Simulation summary

[PBEsol] clean Ru(0001) surface, band of the C-H stretch of CH3 bonded to Ru and Si (the lower in wavenumber of 2 such; 2 modes per cell) at the reacting site before the step SiMe3* → SiMe2* + Me* (earlier: SiMe3(NMe2) dissociates at its bond to NMe2), 1.0 nm² cell: mean length of the stretching bonds = 1.156 Å
[PBEsol] AlN(10-10) surface with each top-layer Al capped by one NH2 and each top-layer N by one H, band of the Al-N stretch of NH2 bonded to Al (mixed with the rock of NH2 bonded to Al; motion of the slab's own bonds; 4 modes per cell) at the reacting site before the step N-H* + Hf(NEtMe)4 → N-Hf(NEtMe)3* + HNEtMe, 0.9 nm² cell: mean length of the stretching bonds = 1.843 Å
[r2SCAN+rVV10] hydroxylated (101) face of α-cristobalite SiO2 with 4.9 OH nm⁻² present as single silanols, band of the Si-O stretch of OH bonded to Si (mixed with the wag of CH2 bonded to C and Ru; motion of the slab's own bonds; the higher in wavenumber of 2 such; one mode per cell) at the reacting site after the step O-H* + Ru(EtCp)(dmpd) → O-Ru(dmpd)* + EtCpH (dmpd = 2,4-dimethylpentadienyl), 1.6 nm² cell (remark: the product may have lower forms): mean length of the stretching bonds = 1.622 Å, Cartesian force constant between the bond's two atoms (along the bond) = 26.8 eV/Å², share of the named motion in the band = 47 %
[PBEsol] bare monoclinic HfO2(-111), band of the antisymmetric Si-C stretch of CH3 bonded to Si (mixed with the rock of CH3 bonded to Si; 2 modes per cell) at the reacting site after the step SiMe3(NMe2) → SiMe3* + NMe2*, 1.3 nm² cell (remark: the product may have lower forms): mean length of the stretching bonds = 1.871 Å
[r2SCAN+rVV10] β-Si3N4(0001) with 6.0 NH2 and 6.0 NH per nm², band of the antisymmetric N-H stretch of hydrogen-bonded NH2 bonded to Si (one mode per cell) at the reacting site after the step N-H* + Ru(EtCp)(dmpd) → N-Ru(EtCp)* + Hdmpd (dmpd = 2,4-dimethylpentadienyl), 1.5 nm² cell (remark: the product may have lower forms): mean length of the stretching bonds = 1.012 Å, Cartesian force constant between the bond's two atoms (along the bond) = 41.3 eV/Å², hydrogen-bond length from H to N = 2.14 Å
[PBEsol] hydroxylated (0001) face of La2O3 in the hexagonal phase with an areal density of 10.0 OH per nm², band of the symmetric La-O stretch of OH bonded to Hf and two La (mixed with the skeletal bend at Hf bonded to three Cl and three O; one mode per cell) at the reacting site before the step O-HfCl3* + H2O → O-HfCl2(OH)* + HCl (earlier: HfCl4 binds at O-H and loses Cl as HCl), 1.2 nm² cell (remark: one of several forms of this termination): mean length of the stretching bonds = 2.500 Å
[PBEsol] clean Ir(111) surface, band of the C-H stretch of CH bonded to two C and Ir (the lower in wavenumber of 2 such; one mode per cell) at the reacting site before the step C5H5* + H* → CpH (earlier: CpH dissociates at a bond to H), 1.0 nm² cell: mean length of the stretching bonds = 1.099 Å
[r2SCAN+rVV10] Si0.5Ge0.5(100), with OH on each dimer's Si and H on its Ge, on alternate sides of the row, band of the Si-O stretch of OH bonded to Si (mixed with the bend of OH bonded to Si; motion of the slab's own bonds; the higher in wavenumber of 2 such; 2 modes per cell) at the reacting site before the step O-H* + SiMe3(NMe2) → O-SiMe3* + HNMe2, 1.2 nm² cell (remark: one random arrangement of the alloy): mean length of the stretching bonds = 1.660 Å, Cartesian force constant between the bond's two atoms (along the bond) = 24.4 eV/Å², share of the named motion in the band = 45 %
[r2SCAN+rVV10] clean Si(100)-p(2×2) with buckled dimers, band of the Si-N stretch of N bonded to two C, Hf and Si (one mode per cell) at the reacting site after the step HfCp(NMe2)3 → Hf(C5H5)(NMe2)2* + NMe2*, 1.2 nm² cell (remark: the product may have lower forms): mean length of the stretching bonds = 1.869 Å, Cartesian force constant between the bond's two atoms (along the bond) = 8.5 eV/Å², share of the named motion in the band = 54 %
[r2SCAN+rVV10] hydroxylated α-Al2O3(0001) (15.3 bridging OH/nm²), band of the antisymmetric C-H stretch of CH3 bonded to C (mixed with the C-H stretch of CH2 bonded to two C; 2 modes per cell) at the reacting site after the step O-H* + Si(nPr)Cl3 → O-Si(nPr)Cl2* + HCl, 1.4 nm² cell (remark: the product may have lower forms): mean length of the stretching bonds = 1.096 Å, Cartesian force constant between the bond's two atoms (along the bond) = 29.1 eV/Å², share of the named motion in the band = 72 %
[PBEsol] clean Cu(111) surface, band of the Mo-Cl stretch of Cl bonded to Mo (one mode per cell) at the reacting site after the step MoO2Cl2 → MoO2Cl* + Cl*, 0.9 nm² cell (remark: the product may have lower forms): mean length of the stretching bonds = 2.248 Å
[r2SCAN+rVV10] amorphous InGaZnO4 with 6.9 OH per nm², band of the O-H stretch of weakly hydrogen-bonded OH bonded to Ga (one mode per cell) at the reacting site before the step O-H* + WF6 → O-WF5* + HF, 1.2 nm² cell (remark: one small patch, and a learned potential made the glass): mean length of the stretching bonds = 0.969 Å, Cartesian force constant between the bond's two atoms (along the bond) = 47.1 eV/Å², hydrogen-bond length from H to O = 2.21 Å